First-principles data

compound & symmetry & case & theory & electrons' deformation potential [eV] \\
\hline
stannite Cu2HgGeS4 & I-42m & - & strained cells' levels (r2SCAN, without spin-orbit coupling) & 5.6 \\
AgZnGaSe3 & C2221, orthorhombic & temperature: 600, bands: hse06, carriers: electrons, doping: 19 & strained cells' levels (r2SCAN, without spin-orbit coupling) & 5.8 \\
Y3GaS6 & R3, rhombohedral & - & strained cells' levels (r2SCAN, without spin-orbit coupling) & 0.7 \\
SrPdTeO6 & P312 & - & strained cells' levels (r2SCAN, without spin-orbit coupling) & 3.4 \\
zincblende MgTe & - & temperature: 600, bands: hse06, carriers: electrons, doping: 19 & strained cells' levels (r2SCAN, without spin-orbit coupling) & 3.4 \\
Cu2SiSe3 & Cc & - & strained cells' levels (r2SCAN, without spin-orbit coupling) & 6.5 \\
ordered SnTe0.25S0.75 & Pm, monoclinic & - & strained cells' levels (r2SCAN, without spin-orbit coupling) & 1.8 \\
ordered Mg0.5Hg0.5Se & Pmn21, orthorhombic & temperature: 600, bands: hse06, carriers: electrons, doping: 19 & strained cells' levels (r2SCAN, without spin-orbit coupling) & 3.5 \\
LaVN3 & P21/c, monoclinic & temperature: 900, bands: hse06, carriers: electrons, doping: 19 & strained cells' levels (r2SCAN, without spin-orbit coupling) & 2.1 \\
orthorhombic perovskite BiInO3 & Pna21, orthorhombic & - & strained cells' levels (r2SCAN, without spin-orbit coupling) & 2.3 \\
Cd5OS4 & I-4m2 & - & strained cells' levels (r2SCAN, without spin-orbit coupling) & 3.2 \\
Ga2GeTe & I-42d & - & strained cells' levels (r2SCAN, without spin-orbit coupling) & 7.8 \\
Ag2HgGeTe3S & Cm, monoclinic & - & strained cells' levels (r2SCAN, without spin-orbit coupling) & 4.3 \\
AgInSnSe4 & I-4, tetragonal & - & strained cells' levels (r2SCAN, without spin-orbit coupling) & 1.9 \\
KNaTe & Pnma, orthorhombic & - & strained cells' levels (r2SCAN, without spin-orbit coupling) & 2.3 \\
Ga2GeS & I-42d & - & strained cells' levels (r2SCAN, without spin-orbit coupling) & 7.5 \\
LaBi3Te6 & P21/m, monoclinic & - & strained cells' levels (r2SCAN, without spin-orbit coupling) & 1.1 \\
LaY3Se6 & P21/m, monoclinic & - & strained cells' levels (r2SCAN, without spin-orbit coupling) & 2.9 \\
ordered AlSb0.75As0.25 & P-43m, cubic & - & strained cells' levels (r2SCAN, without spin-orbit coupling) & 1.0 \\
ordered Hg0.5Cd0.5Te & P-4m2, tetragonal & - & strained cells' levels (r2SCAN, without spin-orbit coupling) & 5.5 \\
Ag2ZnSnS4 & I-42m, tetragonal & - & strained cells' levels (r2SCAN, without spin-orbit coupling) & 4.3 \\
monoclinic Y2WO6 & - & - & strained cells' levels (r2SCAN, without spin-orbit coupling) & 0.5 \\
AgGaSeS & Cc & - & strained cells' levels (r2SCAN, without spin-orbit coupling) & 5.7 \\
HgBeSe2 & I-42d & - & strained cells' levels (r2SCAN, without spin-orbit coupling) & 4.9 \\